Computed values

(0001) surface of AlN, three quarters of its topmost aluminum atoms capped by NH$_{2}$ and the remainder by NH$_{3}$, following adsorption of 2.0 HCl per square nanometer, surface area of 1.00 nm² per cell
functional: HSE06//r²SCAN+rVV10
remark: a rebuilt layer, which a real surface needn't reach; the polar slab has an unscreened field
shift of the vacuum level from the unmodified surface, relative to the potential deep in the slab: 0.74 eV

H-passivated Ge(111) (one H per top Ge atom) in which 7.2 H/nm² have been swapped for Br, surface area of 1.25 nm² per cell
functional: rev-vdW-DF2//r²SCAN+rVV10
remark: r2SCAN+rVV10 missed its lab check on level shifts
shift of the vacuum level from the unmodified surface, relative to the potential deep in the slab: 1.16 eV

initially bare 4H-SiC(11-20), after adsorbing 1.9 I per nm², 1.07 nm² cell
functional: RPBE//r²SCAN+rVV10
remark: r2SCAN+rVV10 missed its lab check on level shifts
shift of the vacuum level from the unmodified surface, relative to the potential deep in the slab: -0.15 eV

initially bare rutile TiO2(110), after adsorbing 3.5 HBr per nm², 1.15 nm² cell
functional: rev-vdW-DF2//r²SCAN+rVV10
remark: a rebuilt layer, which a real surface needn't reach; sensitive to the slab's thickness
shift of the vacuum level from the unmodified surface, relative to the potential deep in the slab: 0.43 eV

initially bare rutile GeO2(110), after replacing 1.9 O per nm² by S, surface area of 1.07 nm² per cell
functional: rev-vdW-DF2//r²SCAN+rVV10
remark: sensitive to the slab's thickness
shift of the vacuum level from the unmodified surface, relative to the potential deep in the slab: -0.08 eV

initially bare MgO(100), after replacing 5.7 O per nm² by S, 1.41 nm² cell
functional: HSE06//r²SCAN+rVV10
remark: a rebuilt layer, which a real surface needn't reach
shift of the vacuum level from the unmodified surface, relative to the potential deep in the slab: 2.14 eV